LDA predicts that gallium-site gold in spinel ZnGa2O4 in Fd-3m, No. 227 (doped with 25% gold) has a computed largest eigenvalue gap in the neighborhood of the Fermi level of 0.947 eV and a computed energy of the lowest unoccupied state relative to the highest occupied state of 0.000 eV.
PBEsol gives a neutral magnesium-on-titanium antisite defect in inverse spinel Mg2TiO4 in Imma, No. 74 (cell size N_atoms = 28) a computed largest eigenvalue gap in the neighborhood of the Fermi level of 2.430 eV and a computed energy of the lowest unoccupied state relative to the highest occupied state of 0.000 eV.
HSE12 predicts that a 2D form of CuGeO3 has a computed largest eigenvalue gap in the neighborhood of the Fermi level of 4.534 eV, a computed energy of the lowest unoccupied state relative to the highest occupied state of 4.534 eV and a maximum atom-resolved spin moment of 0.786 Bohr magnetons.
HSE06 predicts that a neutral H interstitial in ZnAl4O7 in C2/c (48-atom cell) has a computed largest eigenvalue gap in the neighborhood of the Fermi level of 5.540 eV and a computed energy of the lowest unoccupied state relative to the highest occupied state of 0.000 eV.
PBEsol predicts that a neutral Ge vacancy in GeSeTe in C2 (36-atom cell) has a computed largest eigenvalue gap in the neighborhood of the Fermi level of 0.410 eV and a computed energy of the lowest unoccupied state relative to the highest occupied state of 0.410 eV.
vdW-DF-cx gives a neutral sulfur vacancy (site 1 of 2) in monoclinic TiS2I2 in C2/m, No. 12 (cell size N_atoms = 30) a computed largest eigenvalue gap in the neighborhood of the Fermi level of 0.643 eV and a computed energy of the lowest unoccupied state relative to the highest occupied state of 0.643 eV.
MN15 predicts that rhombohedral AuCoS2 in R-3m, No. 166 has a computed largest eigenvalue gap in the neighborhood of the Fermi level of 2.636 eV and a computed energy of the lowest unoccupied state relative to the highest occupied state of 2.636 eV.
DD-RSH-CAM gives silicon-site gold in cubic In2Si2O7 in Fd-3m, No. 227 (1 of 8 replaced) a computed largest eigenvalue gap in the neighborhood of the Fermi level of 3.699 eV, a computed energy of the lowest unoccupied state relative to the highest occupied state of 3.699 eV, a cell spin magnetic moment of 1 Bohr magnetons and a maximum atom-resolved spin moment of 0.368 Bohr magnetons.